## bcc V, Sn_V center, 1/32 substitution
TM results
density of states within about 0.4 eV of the Fermi energy: 1.487 states/eV per atom

## Au7Sb3 (space group No. 12)
PET-OMAD-S (machine-learned potential) results
bulk modulus K: 117 GPa

## Al5InAs4Sb2 (space group No. 156)
HSE06 results
remark: doubtful
theoretical largest eigenvalue gap in the neighborhood of the Fermi level: 0.249 eV

## Cu4AgTb (space group No. 216), Pt_Ag center, 1/4 substitution
r2SCAN results
density of states within about 0.4 eV of the Fermi energy: 0.838 states/eV per atom
spin polarization P close to the Fermi level: -46.71 %
net μ_spin per cell: 25.25 μ_B
maximum atom-resolved spin moment: 6.078 μ_B

## SnPbMgS3 (space group No. 156), (11-20) face, 7.9 Å slab
r2SCAN results
remark: doubtful: it includes the strain energy of another functional's geometry
surface energy: 0.2 J/m²

## ordered Cd0.25Zn0.75Te (space group No. 160), (11-20) face, 4.4 Å slab
HISS results
theoretical band gap: 3.4 eV

## In2IrSr, (001) slab, ≈8-Å-thick layer
HSE06 results
remark: doubtful: this k-mesh is coarse for a metal
work function: 3.5 eV

## V2Mo3 (space group R-3m), neutral Mo vacancy (next to 4 Mo and 4 V), 35-atom cell, Mo-rich
PET-MAD-S 1.6 (machine-learned potential) results
E_f: 3.7 eV

## Pd3ScYMg (space group No. 139)
HSE06 results
atomic volume: 19 Å³/atom

## cubic perovskite NbBaO3
r2SCAN+SOC results
density of states within about 0.4 eV of the Fermi energy: 0.252 states/eV per atom

## Cu5Au6 (space group No. 71), (001) face, 17.8 Å slab
HSEsol results
density of states within about 0.2 eV of the Fermi energy: 0.235 states/eV per atom

## NbHf2TiC4 (space group No. 160), (11-20) face, 4.8 Å slab
PBEsol results
density of states within about 0.2 eV of the Fermi energy: 0.430 states/eV per atom